When niobium nitride (Fm-3m) (relaxed [111] tensile loading at a fixed hydrostatic pressure of 8 GPa, with the pressurized crystal as the stress and strain reference) is calculated with r²SCAN (remark: in r2SCAN the structure is unstable, or nearly so, even before it's strained), the length of the most stretched Nb–N bond at 10.6% tensile strain is 2.213 Å, the length of the most stretched Nb–N bond at 11.2% tensile strain is 2.214 Å, the length of the most stretched Nb–N bond at 12.5% tensile strain is 2.218 Å, the length of the most stretched Nb–N bond at 15% tensile strain is 2.228 Å, the length of the most stretched Nb–N bond at 17.5% tensile strain is 2.240 Å and the length of the most stretched Nb–N bond at 20% tensile strain is 2.254 Å.